Calculations on a (100) film of Rh₂Ge (thickness ~11 Å, Ir replacing the outermost Rh atoms) with r²SCAN yield a DOS within ~0.2 eV of E_F of 0.841 states/eV per atom.

Calculations on a (100)-oriented LaIrAuGa₂ surface in P4/nmm, No. 129 (thickness t = 4.3 Å) with PBEsol yield a DOS within ~0.2 eV of E_F of 0.494 states/eV per atom.

With r²SCAN, we obtain for the (110) surface of WFePt2 in P4/mmm (5.8 Å film) a DOS within ~0.2 eV of E_F of 0.744 states/eV per atom, a spin polarisation of the electronic states near the Fermi level of -33.30 % and a maximum local spin moment of 3.408 Bohr magnetons.

With PBEsol, we obtain for the (101) surface of FeBi2 in I4/mcm (6.5 Å film) a DOS within ~0.2 eV of E_F of 1.023 states/eV per atom and a spin polarisation of the electronic states near the Fermi level of -35.88 %.

Calculations on the (100) surface of Rh3GeBi2 in Cmc21 (11.6 Å film) with rev-vdW-DF2 yield a DOS within ~0.2 eV of E_F of 0.686 states/eV per atom.

Calculations on a (110) film of PtAuGa₂ (slab thickness of about 9 Å, indexed in the ordered cell, Ga atoms nearest the surface replaced with Al) with r²SCAN yield a DOS within ~0.2 eV of E_F of 0.282 states/eV per atom.

With HSE06, we obtain for a (001)-oriented Zr₈CN₂ surface in C2/m, No. 12 (thickness t = 14.6 Å) a DOS within ~0.2 eV of E_F of 0.630 states/eV per atom.

With r²SCAN, we obtain for a (10-10)-oriented ZrNiAl surface in P-62m, No. 189 (thickness t = 11.8 Å) a DOS within ~0.2 eV of E_F of 0.619 states/eV per atom.

With LDA, we obtain for a sheet of Mo₄ReS₈Se₂ in Cm, No. 8 (layer number N = 1) (remark: doubtful: the average over energy may be far from the value at the Fermi level itself, and can even change the other way) a DOS within ~0.2 eV of E_F of 0.570 states/eV per atom.

With HSE06, we obtain for a (100)-oriented MnNi₅ surface in Cmmm, No. 65 (thickness t = 3.5 Å) a DOS within ~0.2 eV of E_F of 0.253 states/eV per atom, a spin polarisation of the electronic states near the Fermi level of -38.34 % and a maximum local spin moment of 4.334 Bohr magnetons.

Calculations on the (010) surface of Ti2TaMo6 in C2/m (19.8 Å film) with PBEsol yield a DOS within ~0.2 eV of E_F of 0.904 states/eV per atom.

With PBEsol, we obtain for the (110) surface of Ru2PtGa3 in P4/mmm (8.6 Å film) a DOS within ~0.2 eV of E_F of 0.761 states/eV per atom.